DFT results

Crystal & Space group & System & Method & Remark & Result & experiment \\
\hline
As$_{2}$S$_{5}$ & P-1, triclinic & - & the RPA on formation and cohesion (on r2SCAN's orbitals) & from grey As & compound formation energy from RPA total energies -0.02 eV per atom & As2S5 (amorphous): formation enthalpy = -146 kJ/mol, or -0.216 eV/atom (298.15 K) \\
SiB3 & Imma & - & DFT (r2SCAN) & - & ΔH$_{f}$ -0.04 eV per atom & - \\
CaGeN2 & I-42d & - & AFQMC on the volume (with the RPA's size correction) & - & AFQMC bulk modulus 109.7 GPa; AFQMC atomic volume 13.18 Å³ per atom; relative AFQMC correction to the equilibrium volume 0.3 % & - \\
AlFeMn$_{7}$Ta$_{3}$ & P3m1, trigonal & (10-11) facet & DFT (r2SCAN) & - & surface energy per unit area 2.40 J/m^2 & - \\
CsCl-type RuZr & - & - & r2SCAN+DMFT at 600 K with a fixed double counting & - & relative DMFT spectral weight of the magnetic ions at the poorer gap edge (taken as 0 for no gap or a gap set by a wide band) 0.00 % & - \\
AgGaTe2 & I-42d & (110) surface & DFT (r2SCAN) & - & E$_{vac}$ − E$_{VBM}$ 5.39 eV & - \\
Al$_{5}$Mn & C2/m, monoclinic & - & DFT (r2SCAN) & - & ΔH$_{f}$ -0.11 eV per atom & - \\
SeSi$_{3}$Te$_{2}$ & P-3m1, trigonal & - & hybrid DFT (HSE06) & - & calculated energy gap 0.00 eV & - \\
GePt$_{3}$ & I4/mcm, tetragonal & - & DFT (r2SCAN) & - & cell volume per atom 15.3 Å³ per atom & - \\
Mn$_{3}$O$_{8}$P$_{2}$ & P2$_{1}$/c, monoclinic & - & PBEsol+DMFT at 600 K, paramagnetic & - & largest single-axis instantaneous local moment from dynamical mean-field theory 4.89 μ_B; largest dynamically screened local magnetic moment along a single axis in the paramagnetic phase (DMFT) 4.88 μ_B; paramagnetic DFT+DMFT gap 5.21 eV & - \\
ZnIn2SnP4 & I-4 & - & DFT (r2SCAN) & - & ε$_{elec}$ from r2SCAN 10.05 & - \\
Au$_{4}$Ca$_{3}$Sc & Im-3m, cubic & - & DFT (r2SCAN) & - & cell volume per atom 22.0 Å³ per atom & - \\
B$_{2}$C$_{2}$Mg & Pnnm, orthorhombic & - & derived from r2SCAN and from diffusion Monte Carlo on cohesion (with LDA's fixed nodes) & - & E$_{coh}$/V (DMC) 0.649 eV/Å³ & - \\
Cl$_{4}$Li$_{2}$Pd & Cmce, orthorhombic & - & DFT (r2SCAN) & - & magnetic moment per atom 0.00 μB per atom & - \\
Co$_{6}$Ga$_{3}$GeMn$_{6}$ & R-3m, rhombohedral & (11-26) facet & DFT (r2SCAN) & - & surface energy per unit area 2.03 J/m^2 & - \\
AgY$_{3}$ & Pnma, orthorhombic & (121) facet & DFT (r2SCAN) & - & work function 3.28 eV & - \\